Computed values

A neutral native Cu interstitial (Cu_i) in YPt2Cu2 (I4/mmm) (25-atom supercell) was studied in HSE12s, where its density of states within about 0.4 eV of the Fermi level equals 0.270 states/eV per atom.
A substitutional Nb impurity at the Bi site (Nb_Bi) in Bi2O2Te (I4/mmm) (sublattice concentration 1/10) was studied in DFT (PBEsol), where its density of states within about 0.4 eV of the Fermi level equals 0.256 states/eV per atom.
Within DFT-LDA, a neutral Ga-on-Si antisite (Ga_Si) (3-fold site) in Y3GaSi3 (Imm2) (35-atom supercell) is found to have a density of states within about 0.4 eV of the Fermi level of 0.472 states/eV per atom.
A substitutional P impurity at the N site (P_N) in Ti4C3N (Pm-3m) (sublattice concentration 1/4) was studied in DFT (PBEsol), where its density of states within about 0.4 eV of the Fermi level equals 0.268 states/eV per atom.
A neutral Cu interstitial (Cu_i) in MoSi2C3 (P63mc) (48-atom supercell) was studied in optB88-vdW, where its density of states within about 0.4 eV of the Fermi level equals 0.341 states/eV per atom.
Within HISS, Sc2SbSe (P-6m2) is found to have a density of states within about 0.4 eV of the Fermi level of 0.335 states/eV per atom.
Within DFT (PBEsol), a neutral vacancy on the Nb sublattice (V_Nb) (next to 1 Pd and 7 Ta) in Ta5Nb6Pd (Immm) (24-atom supercell) (remark: doubtful: it relaxed to a cell whose proportions differ from the given one's by over 8%) is found to have a density of states within about 0.4 eV of the Fermi level of 1.087 states/eV per atom.
Pb substituting for Al (11-fold site) in MgPtAl5 (P4/mmm) (1 in 20) was studied in r2SCAN+SOC, where its density of states within about 0.4 eV of the Fermi level equals 0.309 states/eV per atom.
Within DFT (PBEsol), Nb3V2N5 (Cm) is found to have a density of states within about 0.4 eV of the Fermi level of 0.217 states/eV per atom.
Within DFT (PBEsol), a neutral In vacancy in Zr2AgIn (I4/mmm) (32-atom cell) is found to have a density of states within about 0.4 eV of the Fermi level of 0.964 states/eV per atom.
Within r2SCAN meta-GGA, Zr4PN2 (Cmcm) is found to have a density of states within about 0.4 eV of the Fermi level of 0.441 states/eV per atom.
A substitutional Re impurity at the Cr site (Re_Cr) in MoSi2-type Cr2Al (sublattice concentration 1/18) was studied in HSE06 hybrid DFT, where its density of states within about 0.4 eV of the Fermi level equals 0.469 states/eV per atom.